Mg-Sc-Pd-Ni compound MgScPdNi (space group #216), neutral palladium-on-scandium antisite defect, 32-atom cell by GAM -> DOS near EF (about ±0.4 eV) 0.634 states/eV per atom
HfSn₂S₃Se₃, lead atom occupying a tin lattice site (next to 4 S and 2 Se) in a sheet, 16.7% Pb by r²SCAN+rVV10 -> electron affinity χ 5.86 eV